Simulation summary

## BaPbV2O7 (Pc)
r²SCAN+rVV10 results
net magnetic moment μ: 0.00 μB per atom

## Be3MgTe8Zn4 (P-4)
r2SCAN meta-GGA results
formation energy with respect to competing phases: 24 meV per atom